ZB InP, H-vacancy pair (H<sub>i</sub>–v<sub>In</sub>), charge -1, spin 1/2, about Cs symmetry, nucleus: In with 4 P at 2.55 to 2.57 Å, 2.56 Å from the atom with the most spin; PBEsol on HSE06 geometries (remark: the isotropic part lacks core polarization); isotropic hyperfine coupling constant a<sub>iso</sub> for ¹¹⁵In -72.6 MHz; ¹¹⁵In dipolar hyperfine coupling T (A∥ = A<sub>iso</sub> + 2T) -1.37 MHz
cubic diamond (C), S-N pair (S<sub>C</sub>–N<sub>C</sub>), charge 0, spin 1/2, about Cs symmetry, nucleus: C with 4 C at 1.53 to 1.57 Å, 2.89 Å from the atom with the most spin, mean of 2 alike; HSE06 (remark: this charge is never the stable one); ¹³C Fermi contact term a 27.3 MHz; axial component b of the carbon-13 hyperfine tensor (A∥ = a + 2b) 0.38 MHz; Voronoi atomic spin population ρ 0.009 electrons; local s-channel spin population (PAW-sphere projection) 0.004 electrons
Co substituting for Ti at the coincidence interface of C54 TiSi2(001) with Ta-terminated WC-type TaN(0001), one solute atom per 1.38 nm², matched at 7:19 surface cells, rotated by 4.2°, TaN strained by -1.2% and -1.8%, with a the shortest axis and c the longest; RPBE (remark: not checked against measurements; an idealized interface, with no sites tried inside the TaN; may depend strongly on the coverage); ΔE<sub>seg</sub> for the lowest-energy segregation site, bulk TiSi<sub>2</sub> substitutional reference (negative = attractive) -1.45 eV
diamond cubic Si, B-Au pair (B<sub>Si</sub>–Au<sub>Si</sub>), net spin 2 μB at charge 0 and 3 μB at charge -1; DD-r²SCAN (remark: the spin is unsure; the pair isn't bound at some charges); charge-state transition level (−/0) referenced to the VBM 0.54 eV; charge-state transition level (−/0) under the CBM 0.61 eV
a-In–Ga–Zn–O with cation ratio In:Ga:Zn = 3:2:1, O atom (bonded to 2 In and 1 Zn; 3.15 Å from the defect) at an O vacancy holding two H (charge 0; as two H on metals; the missing O was bonded to 1 In and 2 Ga; nearest metals Ga at 2.1 Å, In at 2.1 Å, Ga at 2.4 Å, Ga at 3.2 Å and In at 3.7 Å); HSE06 on r²SCAN geometries (remark: such values missed their lab check; a learned potential made the glass); oxygen-17 quadrupolar coupling C_Q 5.25 MHz
wurtzite AlN, Mn on the Al site, charge -1, spin 5/2, about C3v symmetry, nucleus: Al with 4 N at 1.84 to 1.91 Å, 3.12 Å from the atom with the most spin, mean of 6 alike; r²SCAN on HSE06 geometries; ²⁷Al C<sub>Q</sub> -4.41 MHz; Voronoi atomic spin population ρ 0.013 electrons
CH<sub>3</sub>CH<sub>2</sub>I* → CH<sub>2</sub>CH<sub>2</sub>I* + H* on ethylbenzene-precovered Mo(110) (1.7 molecules/nm²), 1.75 nm² cell, PhEt: ethylbenzene; harmonic transition-state theory on r²SCAN+rVV10//rev-vdW-DF2 (remark: the same calculation in rev-vdW-DF2 missed its lab check on clean surfaces' barriers; the layer rearranges into a higher form than its reference, and a lower one may exist; the search may have missed a lower arrangement of the layer; any barrier to entering the layer is left out; the saddle is mainly another motion than the bond's breaking; may be too fast, as any rise to the separated fragments isn't counted; a reactant or product has no intact minimum; further bonds break past the saddle); decadic logarithm of the reactive sticking coefficient at 300 °C in the absence of blocking by the layer 0.0
ferroelectric orthorhombic HfO<sub>2</sub>, Lu on the Hf site, charge 0, spin 1/2, about C1 symmetry, nucleus: Hf with 7 O at 2.09 to 2.22 Å, 2.12 Å from the atom with the most spin; DD-PBE0 on HSE06 geometries (remark: a lower, rearranged state exists; the defect's images may have set the spin's place; the electron may be partly the host's own); Voronoi atomic spin population ρ -0.007 electrons
monoclinic ZrO<sub>2</sub> (P2<sub>1</sub>/c, #14), Y-Ti pair (Y<sub>Zr</sub>–Ti<sub>Zr</sub>), in its lowest form at each charge; r2SCAN (remark: the pair may not be bound; the supercell may bias an open shell's anisotropy; not checked against measurements); lowest principal value of the elastic dipole tensor for q = -2, E<sub>F</sub> = E<sub>VBM</sub> (positive = expansive) 2.3 eV; intermediate principal value of the force dipole tensor (elastic dipole, positive for dilation of the crystal) in the -2 charge state, E<sub>F</sub> at the valence band top 3.5 eV; largest principal value of the elastic dipole tensor in charge state -2 with the Fermi level at the VBM (positive for lattice expansion) 12.3 eV
homogeneous gas-phase protolytic reaction between Hf(CH<sub>3</sub>O)<sub>2</sub>(OH)<sub>2</sub> and H<sub>2</sub>O producing Hf(CH<sub>3</sub>O)(OH)<sub>3</sub> and CH<sub>3</sub>OH; transition-state theory with Eckart tunneling on ωB97M-V//ωB97X-D3(BJ) (remark: this method missed its lab check on rates; overstated, as the saddle lies below the reactants); log10 k at 100 °C (high-pressure limit, k in cm³ molecule⁻¹ s⁻¹) -13.2; log10 k at 200 °C (high-pressure limit, k in cm³ molecule⁻¹ s⁻¹) -13.4; log10 k at 300 °C (high-pressure limit, k in cm³ molecule⁻¹ s⁻¹) -13.5; log10 k at 400 °C (high-pressure limit, k in cm³ molecule⁻¹ s⁻¹) -13.5
polar orthorhombic (Pca21) HfO<sub>2</sub> with Tb on 6.25% of the cation sites and compensating vacancies on 1.56% of the O sites, stress-free, one quasi-random Hf30Tb2O63 cell; LDA (remark: not checked against measurements); cell parameter a 5.198 angstrom; b lattice parameter 4.994 angstrom; cell length c 5.028 angstrom
O vacancy near the interface of HfO<sub>2</sub> on SiO<sub>2</sub> on Si(001), 0.8 Å into the amorphous SiO2 from interface 3, the second interface of SiO2 with HfO2, at a site bonded to 2 Hf + 1 Si; r2SCAN (remark: one site in one model; one charge is only metastable; the defect moves or rebonds away from this site; not converged with the cell's size; the same calculation in HSE06 missed its lab check); +2/0 trap level above the silicon valence band edge -0.45 eV; +1/0 trap level above the silicon valence band edge -1.11 eV
*Al(CH<sub>3</sub>)<sub>2</sub> → *Al(CH<sub>3</sub>) + *CH<sub>3</sub> on the Al-terminated (10-11) facet of Ni<sub>2</sub>Al<sub>3</sub>; harmonic transition-state theory on RPBE//rev-vdW-DF2; log10 k<sub>f</sub>(200 °C) in s⁻¹ 12.8; log10 k<sub>f</sub>(300 °C) in s⁻¹ 12.8; log10 k<sub>f</sub>(400 °C) in s⁻¹ 12.9; log10 k<sub>b</sub> (s⁻¹ per site, unit coverages) at 300 °C 5.5
amorphous In-Zn oxide (In:Zn = 1:3), O atom (of a hydroxyl; neighbours Zn at 2.02 Å (which has 4 O), Zn at 2.06 Å (4 O), In at 2.20 Å (5 O); H at 0.990 Å; 0.99 Å from the defect) at interstitial H (charge +1; as a hydroxyl; nearest metals Zn at 2.4 Å, Zn at 2.4 Å, Zn at 2.6 Å, Zn at 2.6 Å and In at 2.6 Å), 1 eV broadening, energy scale calibrated to ZnO's measured peak; r²SCAN with a full core hole (remark: such values missed their lab check; a learned potential made the glass); E<sub>onset</sub> (O K-edge, σ = 0.25 Mb) 533.53 eV; spectral centroid E<sub>c</sub> of the oxygen K-edge absorption in the range 528 to 548 eV 539.44 eV; O K-edge NEXAFS peak energy (sole peak) 538.5 eV
GeH(SiH<sub>3</sub>)(OH)-SiH<sub>3</sub> + NH<sub>4</sub>⁺/F⁻ (aqueous Ge–Si cleavage, SiGe cluster model), 3 further explicit waters, etchant at 1 mol/L, its parts already together, direct path with no adduct; r²SCAN-D4/SMD//B3LYP-D4 (remark: this method missed its lab check; rough, as its top isn't a saddle; ωB97M-V's barriers for Ge and SiGe are far above those from measured etch rates); overall free-energy barrier ΔG‡ (25 °C, largest climb from the reactants or any earlier minimum) 135.9 kJ mol⁻¹; log10 of the Eyring rate constant per bond (s⁻¹) at 25 °C and 1 M preassociated etchant -11.0
Ga-Zn-O in the amorphous phase (Ga:Zn at. ratio 5:1), O atom (neighbours Ga at 1.81 Å (which has 4 O), Ga at 1.92 Å (5 O), Zn at 2.02 Å (4 O)), defect-free, quenched sample 5, 1 eV broadening, energy scale calibrated to ZnO's measured peak; LAK with a full core hole on r²SCAN geometries (remark: not checked against measurements; a learned potential made the glass); oxygen K-edge photoabsorption cross section at peak 1 of 3 0.92 Mb; cross section at the 2nd of 3 maxima in the O K-edge NEXAFS 0.88 Mb; O K-edge XANES peak cross-section (peak 3 of 3) 0.41 Mb